V_O containing one H in amorphous In_4Ga_1Zn_1O_x, charge 0, H coordinated to In at 1.78 Å, nearest-neighbour O of H at 2.70 Å; r2SCAN (remark: a learned potential made the glass); H Bader charge -0.42 e
an O vacancy holding one H in amorphous In-Ga-Zn oxide (In:Ga:Zn = 1:2:1), charge 0, with H bonded to Ga at 1.62 Å, In at 2.01 Å, and 2.51 Å from the nearest O; r2SCAN (remark: a learned potential made the glass); H Bader charge -0.42 e
tetragonal NbAl3 (space group I4/mmm), H_i diffusion, H in 2-fold Al coordination at the rate-determining saddle point for three-dimensional diffusion; r2SCAN; H Bader charge -0.98 e; Bader atomic volume of hydrogen 6.9 Å^3
hexagonal AlN (space group P6_3mc), (10-10) cleavage with H occupying interstitial sites on the fracture plane, wurtzite-type, 2 H per planar primitive cell (12.95 at./nm²), electrically neutral cell, fracture through the 1.79 Å gap between atomic planes, Al and N in the outermost layer of each face, H remaining on the relaxed fracture surface; r2SCAN; q_Bader(H), lower of 2 distinct values -0.74 e; higher of the 2 distinct H Bader charges 0.42 e; shortest H-N interatomic distance 1.024 Å; H height above the topmost host atom (lower of 2 distinct values) 0.86 Å; greater of the 2 distinct heights of hydrogen above the outermost atom of the host 1.52 Å; shortest H-Al interatomic distance 1.592 Å
oxygen vacancy occupied by one hydrogen atom in amorphous InGaZnO4 (quench rate 3 K/ps), q = 0, d(H–Ga) = 1.68 Å, 1.93 Å, d_min(H···O) = 2.58 Å; r2SCAN (remark: a learned potential made the glass); H Bader charge -0.42 e
orthorhombic TiSi2 (space group Cmcm), interstitial H atom, another low-energy site, H with 2 Si and 2 Ti neighbors, 1.56 Å from the nearest ideal Si lattice position; r2SCAN; H Bader charge -0.68 e; Bader atomic volume of hydrogen 4.6 Å^3
V_O containing one H in amorphous In_1Ga_3Zn_6O_x, q = 0, d(H–Zn) = 1.56 Å, 1.75 Å, d_min(H···O) = 2.81 Å; r2SCAN (remark: a learned potential made the glass); H Bader charge -0.38 e
an O vacancy holding one H in amorphous Ga-Zn oxide (Ga:Zn = 5:1), charge 0, with H bonded to Ga at 1.52 Å, and 2.62 Å from the nearest O; r2SCAN (remark: a learned potential made the glass); H Bader charge -0.32 e
interstitial H in amorphous In-Zn oxide (In:Zn = 1:1), charge 0, with H bonded to Zn at 1.82 Å, Zn at 1.82 Å, and 2.35 Å from the nearest O; r2SCAN (remark: a learned potential made the glass); H Bader charge -0.21 e
V_O containing one H in amorphous In_3Ga_2Zn_1O_x, charge q = 0, H threefold coordinated to In at 2.02, 2.16 and 2.32 Å, with its closest O 2.53 Å away; r2SCAN (remark: a learned potential made the glass); H Bader charge -0.49 e
trigonal Ta2N (space group P-31m), interstitial H atom, lowest-energy site, H coordinated by 6 Ta and 2 N; r2SCAN; H Bader charge -0.66 e; Bader atomic volume of hydrogen 4.6 Å^3